| Crystal | Case | Functional | Result |
|---|---|---|---|
| gas-phase protonolysis TS for SiH2Cl2 + HI → SiHCl2I + H2 | singlet reaction channel | ωB97X-D3(BJ) | Si-H distance (breaking bond) 1.68 angstrom; MBO of the breaking Si–H bond 0.42; H-I distance (breaking bond) 2.06 angstrom; MBO of the breaking H–I bond 0.27; length of the forming Si–I bond 2.83 angstrom; Mayer bond order of the incipient Si···I bond 0.65 |
| gaseous SiH2ClI⁺ | doublet, cation of: chloroiodosilane | ωB97X-D3(BJ) | centre-to-ligand Si–H distance 1.464 angstrom; R_Si–Cl 2.015 angstrom; R_Si–I 2.537 angstrom; angle Cl-Si-H 115 °; angle Cl-Si-I 91 °; angle between two Si–H bonds 119 ° |
| oxidative addition Ir(acac)(CO) (g) + SiH2Cl2 (g) → IrH(SiHCl2)(acac)(CO) (g) | acac: acetylacetonate | ωB97X-D3(BJ) | internuclear distance R(Si-H) of the ruptured bond in the reaction product 2.25 angstrom; Si–H Mayer bond order in the product (broken bond) 0.16; r(Ir–Si) for the bond formed in the product 2.25 angstrom; Mayer bond order (MBO) of the newly formed Ir–Si bond in the product 1.08; r(Ir–H) for the bond formed in the product 1.58 angstrom; Mayer bond order (MBO) of the newly formed Ir–H bond in the product 0.81 |
| first transition state in the aqueous cleavage of the Si-H bond of SiF3-H by HF | 3 further explicit waters, etchant at 1 mol/L, associative path; at this point: Si-F forms and 2 H transfers | B3LYP-D4/C-PCM | interatomic distance r(Si-H) for the bond to the departing group 1.449 angstrom; absolute value of the imaginary frequency 84 cm⁻¹; length of the forming Si–F bond 2.505 angstrom; ∠(incoming group···central atom–leaving group) 73 ° |